compound, case, theory, remark, final N_vac(N), final N_vac(Si)
silicon nitride, "nitrogen recoil atom, β-Si3N4, 182-atom supercell, T = 0 K, single 20.6 eV recoil event, site not on a 3-fold axis, coordinated by 3 Si, initial velocity ≈3° from [0001] and 34° from the vector to a bonded atom, N lying 2.9 Å along and 0.1 Å off the recoil line", r2SCAN molecular dynamics, an atom ends near the limit at which its site counts as vacant, 0.00, 0.00